Computed values

compound & space group & lab value & theory & result \\
\hline
Th₂CeCa₃As₆ & C2/m & - & r2SCAN+rVV10 & average partial charge on calcium by Bader partitioning 1.45 e; average partial charge on cerium by Bader partitioning 1.68 e; average partial charge on thorium by Bader partitioning 2.01 e; average partial charge on arsenic by Bader partitioning -1.67 e \\
La3Rh4Ge4 & Immm & density = 8.32 g/cm³ (U3Ni4Si4 type) & r2SCAN meta-GGA & rigidity modulus 43.1 GPa; tensile modulus 115 GPa; Poisson's ratio ν 0.34; mass per unit volume 8.24 g/cc; bulk modulus 117 GPa; universal anisotropy 0.21 \\
MoTaHfO₆ & P3̄1c & - & r2SCAN+U & size of the spin moment per molybdenum atom with spin-orbit interaction included 1.85 Bohr magnetons \\
Zn₃RhLa₂ & Pmm2 & - & r2SCAN meta-GGA & bare plasma frequency ωpl 3.60 eV; vF,rms 3.91 ×10⁵ m/s; λ × ρ0 16.1 ×10⁻¹⁶ Ω m²; minimum plasma frequency 3.46 eV; highest plasma frequency ωp in any direction 3.76 eV; resistivity × MFP along the best axis 14.0 ×10⁻¹⁶ Ω m² \\
Ta3Nb2 & I4/mmm & - & r2SCAN meta-GGA & electric field gradient (EFG) Vzz at niobium nuclei -0.28 ×10²¹ V/m²; niobium electric field gradient (EFG) asymmetry parameter 0.00; unsigned quadrupole coupling constant (QCC) of Nb 2.13 MHz; highest nuclear quadrupole resonance frequency of niobium 0.355 MHz \\
C₂₀H₁₈OS & P2₁ & - & r2SCAN+rVV10 & electric field gradient (EFG) Vzz at oxygen nuclei -16.4 ×10²¹ V/m²; oxygen electric field gradient (EFG) asymmetry parameter 0.15; unsigned quadrupole coupling constant (QCC) of O 10.2 MHz; highest nuclear quadrupole resonance frequency of oxygen 3.04 MHz; electric field gradient (EFG) Vzz at sulfur nuclei 15.6 ×10²¹ V/m²; sulfur electric field gradient (EFG) asymmetry parameter 0.38 \\
Cu₂La₂Ca & P4/mbm & - & r2SCAN meta-GGA & shortest Cu–Cu distance 2.80 Å; La–Cu nearest-neighbor distance 3.04 Å; Ca–Cu nearest-neighbor distance 3.32 Å \\
hydrogen iodide & C2/c & - & r2SCAN+rVV10 & electron effective mass me* at 2° from the (001) normal 2.6 m_e; conduction-band effective mass normal to that direction 0.39 m_e \\
CuN₂H₆Cl₂ & Cmcm & - & HSE06 hybrid DFT & magnitude of the largest Cu magnetic moment within atomic spheres 0.69 Bohr magnetons \\
Mn2Se3 & C2/m & - & r2SCAN meta-GGA & V/N 21.6 Å³/atom \\
V₂LuK₂RbO₈ & P3̄m1 & - & r2SCAN meta-GGA & electric field gradient (EFG) Vzz at vanadium nuclei -2.61 ×10²¹ V/m²; vanadium electric field gradient (EFG) asymmetry parameter 0.00; unsigned quadrupole coupling constant (QCC) of V 3.28 MHz; highest nuclear quadrupole resonance frequency of vanadium 0.702 MHz \\
Zr₁₀Si₃Sb₃ & P6̄2m & - & r2SCAN meta-GGA & real part of the relative permittivity at 633 nm 1.0; imaginary part of the relative permittivity at 633 nm 18 \\